Pu4PI5 in C2/m; r²SCAN+rVV10; Pu–P nearest-neighbor distance 2.81 Å; Pu–I nearest-neighbor distance 3.17 Å
K2Zr2O5 in Pnna; r2SCAN; Zr–O nearest-neighbor distance 2.03 Å; K–O nearest-neighbor distance 2.56 Å
K3Ag2Zr4F23 in P21/c; r2SCAN; Zr–F nearest-neighbor distance 1.99 Å; Ag–F nearest-neighbor distance 2.05 Å; K–F nearest-neighbor distance 2.61 Å
Zr10RhSb5 in I422; r2SCAN; Rh–Sb nearest-neighbor distance 2.79 Å; NN Zr–Zr separation 2.79 Å; Zr–Rh nearest-neighbor distance 2.91 Å; Zr–Sb nearest-neighbor distance 2.93 Å
Li2C5O5·2H2O in C2/c; r²SCAN+rVV10; H–O nearest-neighbor distance 0.98 Å; C–O nearest-neighbor distance 1.24 Å; Li–O nearest-neighbor distance 1.90 Å
La2Rh2In in Immm; r2SCAN; Rh–In nearest-neighbor distance 2.77 Å; La–Rh nearest-neighbor distance 3.00 Å
SrFeRhGe2 in I-4m2; r2SCAN; Fe–Ge nearest-neighbor distance 2.45 Å; Rh–Ge nearest-neighbor distance 2.45 Å; Sr–Ge nearest-neighbor distance 3.26 Å
Sr2La2CuMnO8 in C2/m; r²SCAN+U; Mn–O nearest-neighbor distance 1.85 Å; Cu–O nearest-neighbor distance 1.89 Å; La–O nearest-neighbor distance 2.29 Å; Sr–O nearest-neighbor distance 2.59 Å
LaMg4Zn2 in P4_2/mnm; r2SCAN; Mg–Zn nearest-neighbor distance 2.74 Å; La–Zn nearest-neighbor distance 3.38 Å
C9H9N3O6 in P-1; r²SCAN+rVV10; C–H nearest-neighbor distance 1.08 Å; C–O nearest-neighbor distance 1.21 Å; O–N nearest-neighbor distance 1.22 Å; C–N nearest-neighbor distance 1.30 Å; NN C–C separation 1.34 Å
WP3O9 in Cc; r²SCAN+U; P–O nearest-neighbor distance 1.48 Å; W–O nearest-neighbor distance 2.10 Å
CuZn2F6 in Pnnm; r²SCAN+U; Cu–F nearest-neighbor distance 1.88 Å; Zn–F nearest-neighbor distance 1.98 Å
K3ThU2O9 in P3m1; r²SCAN+U; U–O nearest-neighbor distance 2.06 Å; Th–O nearest-neighbor distance 2.27 Å; K–O nearest-neighbor distance 3.05 Å
Hf2NiSn in P2_1/m; r2SCAN; Ni–Sn nearest-neighbor distance 2.61 Å; Hf–Ni nearest-neighbor distance 2.64 Å
AgGa5 in Cmmm; r2SCAN; Ag–Ga nearest-neighbor distance 2.87 Å; NN Ga–Ga separation 2.88 Å
PdPtCuSn in F-43m; r2SCAN; Pd–Cu nearest-neighbor distance 2.72 Å; Pd–Sn nearest-neighbor distance 2.72 Å; Pt–Cu nearest-neighbor distance 2.72 Å